{"formula": "bare GaN(10-10)", "case": "ordered monolayer of the alcohol C10H5F17O (R-OH → RO* + H*, R = 1H,1H,2H,2H-perfluorodecyl, H* on a surface anion), 2.03 molecules per nm², 1 per cell", "xc": "rev-vdW-DF2", "remark": "this kind of calculation missed its lab check; such tilts were far too large", "chain tilt angle from the surface normal [deg]": 63}
{"formula": "bare Au(111)", "case": "ordered monolayer of the phosphonic acid C11H25O4P (R-PO(OH)2 → RPO3H* + ½ H2, R = 11-hydroxyundecyl), 3.43 molecules per nm², 1 per cell", "xc": "rev-vdW-DF2", "remark": "this kind of calculation missed its lab check; such tilts were far too large; without the herringbone reconstruction", "chain tilt angle from the surface normal [deg]": 53}
{"formula": "bare W(110)", "case": "ordered monolayer of the carboxylic acid C12H22O2 (R-COOH → RCOO* + ½ H2, R = undec-10-enyl), 4.72 molecules per nm², 1 per cell", "xc": "rev-vdW-DF2", "remark": "this kind of calculation missed its lab check; such tilts were far too large; a carboxylate has bent over, and binds through its carbon too", "chain tilt angle from the surface normal [deg]": 35}
{"formula": "bare Ti(0001) substrate", "case": "ordered monolayer of the carboxylic acid C7H6O2 (R-COOH → RCOO* + ½ H2, R = phenyl), 1-molecule cell, 3.37 molecules/nm²", "xc": "rev-vdW-DF2", "remark": "this kind of calculation missed its lab check; r2SCAN+rVV10's magnetism here may be an artefact; such tilts were far too large; a carboxylate has bent over, and binds through its carbon too; without spin, though the layer may be magnetic", "chain tilt angle from the surface normal [deg]": 25}
{"formula": "clean TiC(100) surface", "case": "ordered monolayer of the phosphonic acid C4H11O3P (R-PO(OH)2 → RPO3H* + ½ H2, R = butyl), 1-molecule cell, 3.57 molecules/nm²", "xc": "rev-vdW-DF2", "remark": "this kind of calculation missed its lab check; such tilts were far too large", "chain tilt angle from the surface normal [deg]": 63}
{"formula": "clean AlN(101̄0) surface", "case": "ordered monolayer of the amine C10H6F17N (R-NH2 → RNH2*, R = 1H,1H,2H,2H-perfluorodecyl), 1-molecule cell, 2.16 molecules/nm²", "xc": "rev-vdW-DF2", "remark": "this kind of calculation missed its lab check; such tilts were far too large; protons moved, so the layer isn't quite the equation's product", "chain tilt angle from the surface normal [deg]": 58}
{"formula": "bare Pd(111) substrate", "case": "ordered monolayer of the amine C8H19N (R-NH2 → RNH2*, R = octyl), 1-molecule cell, 5.09 molecules/nm²", "xc": "rev-vdW-DF2", "remark": "this kind of calculation missed its lab check; r2SCAN+rVV10's magnetism here may be an artefact; such tilts were far too large", "chain tilt angle from the surface normal [deg]": 30}